DFT results

With one-shot HSE06 on r2SCAN+rVV10 orbitals and geometries, we obtain for a theta-Al2O3 (-201) slab model (space group C2/m, 2 cation layers, no substrate) (indexed on a 11.8 × 2.9 × 5.6 Å cell, bare) (remark: not checked against measurements) an energy of the crystal that it was cut from relative to the bulk α (corundum, R-3c) phase of 45.1 meV per cation.